DFT results

monolayer Ga$_{2}$Se$_{3}$ in the α-In$_{2}$Se$_{3}$ structure, at +1% biaxial strain, uniform polarization reversal at fixed lattice, at the transition state / r2SCAN+rVV10 (remark: not checked against measurements) / shortest gallium–selenium distance for 4-coordinate gallium 2.31 Å / longest Ga–Se contact around Ga in 4-fold coordination 2.48 Å / shortest gallium–selenium distance for 6-coordinate gallium 2.41 Å / longest Ga–Se contact around Ga in 6-fold coordination 3.13 Å